Calculated properties

When a Si atom (bonded to 4 O at 1.60 to 1.64 Å; 7.4 Å from the defect's centre; 1.5 Å into the amorphous SiO2 from the interface) at interstitial H (charge +1; 5.7 Å into the amorphous SiO2 from the interface) in a stack of amorphous HfO2 on amorphous SiO2 is calculated with HSE06 ΔSCF (remark: atoms' shifts narrowly missed their lab check; one small model of the interface; the frozen core made Si's shifts 12% too large in test molecules), the ΔBE (Si 2p, same atom, with defect minus without) is 0.27 eV.